Simulation summary

At the r2SCAN level, CaMg14Ta [P-6m2] (remark: doubtful: it includes the strain energy of another functional's geometry) shows a formation energy of 0.1 eV/atom. At the PBE level, VRuSi [P-62m] shows a formation energy of -0.5 eV/atom. At the r2SCAN level, AlRuO3 [Pm-3m] (remark: not the ground state) shows a formation energy of -1.4 eV/atom. According to PW91, Ir3Se8 [R-3] (remark: doubtful: it includes the strain energy of another functional's geometry) has a formation energy of -0.3 eV/atom. At the PBE level, Cs2AuScCl6 [P-3m1] shows a formation energy of -1.9 eV/atom. According to RPBE, HfSSe [P3m1] (remark: doubtful: it includes the strain energy of another functional's geometry) has a formation energy of -1.4 eV/atom. According to PBE+rVV10L, Ca2CuFeO4 [P4/mmm] has a formation energy of -2.0 eV/atom. According to r2SCAN, Y2Sc2InN5 [C2/m] (remark: doubtful: it includes the strain energy of another functional's geometry) has a formation energy of -1.6 eV/atom. According to PBE, Rb5MnGe8 [R-3m] has a formation energy of -0.1 eV/atom. According to PBEsol, Fe2CoCu [Pmmm] has a formation energy of 0.1 eV/atom. At the PET-OMat-S (machine-learned potential) level, Ni3Cu3Sn2 [Pm] shows a formation energy of -0.1 eV/atom. According to r2SCAN, Sr4Ga2PN [Amm2] has a formation energy of -0.6 eV/atom. At the PBEsol level, RhCuAl2 [P2/m] shows a formation energy of -0.5 eV/atom. At the PBEsol level, SnSi4Ge5 [I-4m2] shows a formation energy of 0.1 eV/atom. At the revTPSS level, WPt3 [I4/mmm] (remark: doubtful: it includes the strain energy of another functional's geometry) shows a formation energy of -0.2 eV/atom. According to WC, YAlO3 (yttrium orthoaluminate) [Imma] (remark: doubtful: it includes the strain energy of another functional's geometry) has a formation energy of -3.5 eV/atom. As measured, YAlO3 (perovskite, Pnma) has a formation enthalpy of -1813.4 kJ/mol (298 K).